We ran PBE+D3(BJ) on Bi substituting for S in wurtzite CdS (space group P63mc) (1 in 18) (remark: doubtful) and found that its calculated largest Eg near the Fermi energy is 0.466 eV. Experiment gives undoped CdS (wurtzite, P63mc) a band gap of 2.5 eV (bulk).